Compound & Case & Method & Remark & log10 of the reaction rate per free site (s⁻¹) from the gas phase at 1 Torr and 100 °C & log10 of the reaction rate per free site (s⁻¹) from the gas phase at 1 Torr and 200 °C & log10 of the reaction rate per free site (s⁻¹) from the gas phase at 1 Torr and 300 °C & log10 of the reaction rate per free site (s⁻¹) from the gas phase at 1 Torr and 400 °C & log10(kf/s⁻¹) at 100 °C starting from the adsorbed pre-reaction complex & log10(kf/s⁻¹) at 200 °C starting from the adsorbed pre-reaction complex \\
\hline
(101) surface of α-cristobalite SiO2 with 4.9 Q³ silanols per nm² & reaction O-Zr(MeCp)2(OMe)* + NH3 → O-Zr(MeCp)2(NH2)* + MeOH (co-reactant's ligand exchange; following O-H* + Zr(MeCp)2Me(OMe) → O-Zr(MeCp)2(OMe)* + CH4; the grafted Zr is bonded to one O of the surface), 1.63 nm² supercell & transition-state theory on HSE06-D3(BJ)//r2SCAN+rVV10 with a ωB97M-V cluster correction & r2SCAN+rVV10 missed its lab check on barriers; the products lie above the transition state & 0.0 & 0.5 & 0.8 & 1.0 & 5.2 & 6.7 \\